Calculated properties

r2SCAN with spin-orbit coupling predicts that Cu₂MgSnTe₄ (I4̄2m) has a split-off energy of the valence edge in r2SCAN of 0.483 eV, a spin splitting at the valence edge in r2SCAN of 10 meV, a linear coefficient of the valence edge's spin splitting in r2SCAN of 0.24 eV Å, a share of Rashba's pattern in the valence edge's spins in r2SCAN of 0.00 % and a share of the valence edge's spins on one axis in r2SCAN of 50 %.